First-principles data

Q: What does r2SCAN give for tetragonal zirconium niobium silicide Zr$_2$NbSi$_2$(210) surface [P4/mbm]?
A: The E$_{surf}$ is 2.50 J/m^2.

Task: estimate the r2SCAN+U+rVV10 result for monoclinic iron oxide FeO(10$\bar{1}$) surface [C2/c].
Answer: E$_{surf}$ 1.00 J/m^2

Q: What does r2SCAN give for the (11-20) surface of Cr2Mn3Ga [P-3m1]?
A: The E$_{surf}$ is 1.49 J/m^2.

Task: estimate the r2SCAN result for the (10-10) surface of SrMg5 [P6/mmm].
Answer: E$_{surf}$ 0.69 J/m^2

Task: estimate the r2SCAN result for the (311) surface of Nb6Co16Ge7 [Fm-3m].
Answer: E$_{surf}$ 2.31 J/m^2

Q: What does r2SCAN give for triclinic barium ruthenium oxide Ba$_2$Ru$_7$O$_{18}$(010) surface [P$\bar{1}$]?
A: The E$_{surf}$ is 1.03 J/m^2.

Task: estimate the r2SCAN result for the (111) surface of Zr2Pt [I4/mcm].
Answer: E$_{surf}$ 1.93 J/m^2

Task: estimate the r2SCAN+U+rVV10 result for monoclinic gallium chromium oxide GaCrO$_3$(001) surface [P2$_1$/m].
Answer: E$_{surf}$ 0.57 J/m^2

Q: What does r2SCAN give for the (100) surface of MnFe4 [Fmmm]?
A: The E$_{surf}$ is 1.99 J/m^2.

Q: What does r2SCAN give for the (310) facet of tetragonal Ti$_2$Be$_2$Ga intermetallic [P4/mbm]?
A: The E$_{surf}$ is 2.41 J/m^2.

Q: What does r2SCAN give for the (221) surface of Fe4Ni5 [P4/mmm]?
A: The E$_{surf}$ is 2.65 J/m^2.

Q: What does r2SCAN+rVV10 give for a (110) slab of orthorhombic Ru2CeCP [Cmcm]?
A: The E$_{surf}$ is 2.09 J/m^2.

Task: estimate the r2SCAN result for monoclinic Cu$_{16}$Zn$_8$Ge$_8$OS$_{31}$(001) surface [Cm].
Answer: E$_{surf}$ 0.58 J/m^2

Q: What does r2SCAN give for the (20$\bar{1}$) facet of monoclinic Y$_3$Au$_4$Al$_7$ intermetallic [C2/m]?
A: The E$_{surf}$ is 1.32 J/m^2.

Q: What does r2SCAN give for rhombohedral Cd$_4$TeS$_3$(11$\bar{2}$3) surface [R3m]?
A: The E$_{surf}$ is 0.45 J/m^2.

Task: estimate the r2SCAN+rVV10 result for monoclinic potassium sodium aluminum sulfide KNa$_3$Al$_4$S$_6$(131) surface [C2/m].
Answer: E$_{surf}$ 0.57 J/m^2

Task: estimate the r2SCAN+rVV10 result for L10 CuAu(110) surface [P4/mmm].
Answer: E$_{surf}$ 1.61 J/m^2

Task: estimate the r2SCAN result for the (001) surface of Ta5GaSn2 [I4/mcm].
Answer: E$_{surf}$ 1.95 J/m^2

Q: What does r2SCAN give for trigonal cobalt aluminum silicide Co$_2$Al$_2$Si(0001) surface [P$\bar{3}$m1] (no spin)?
A: The E$_{surf}$ is 2.01 J/m^2.

Q: What does r2SCAN give for the (210) surface of Mo3PdPtN [P213]?
A: The E$_{surf}$ is 2.56 J/m^2.

Q: What does r2SCAN give for orthorhombic osmium telluride OsTe$_2$(010) surface [Pnnm]?
A: The E$_{surf}$ is 1.15 J/m^2.

Task: estimate the PBEsol result for rhombohedral platinum germanide PtGe$_{64}$(10$\bar{1}$1) surface [R$\bar{3}$m].
Answer: E$_{surf}$ 0.89 J/m^2

Q: What does r2SCAN give for the (20$\bar{1}$) facet of monoclinic Ni$_3$Sn$_4$ intermetallic [C2/m] (no spin)?
A: The E$_{surf}$ is 1.04 J/m^2.

Task: estimate the r2SCAN result for the (120) surface of Gd7YGa8O24 [Cm].
Answer: E$_{surf}$ 1.39 J/m^2